Simulation summary

crystal	space group	functional	result
La4P3Se	Pm-3m	r2SCAN+rVV10	cell volume per atom 27.7 A^3/atom
Zr6Sb2Se	P-62m	r²SCAN	density 7.41 g/cc; ΔE vs. competing phases 59 meV atom⁻¹; atomisation energy per atom 5.43 eV atom⁻¹; total DOS at the Fermi energy 1.04 per eV per atom
Sr2LuIn3O8	Pmn21	r²SCAN	cell volume per atom 13.5 A^3/atom
SrSn2Cl6	P3	r2SCAN+rVV10	net spin moment 0.00 Bohr magnetons per atom